* aqueous [Ce(H3SiO4)(OH)(H2O)6]⁺ ion, square antiprismatic, doublet, ligand bound by 1 O, protonated at O ×3; ligand, in any protonation state: silicate: B3LYP-D4/C-PCM with 12 explicit outer waters mean length of the bonds between Ce and ligand O 2.333 Å, d_avg(Ce–OH) 2.369 Å, mean bond length ⟨Ce–O_w⟩ 2.691 Å, count of donated hydrogen bonds to outer-sphere water 12, no. of H-bonds accepted from outer H₂O 9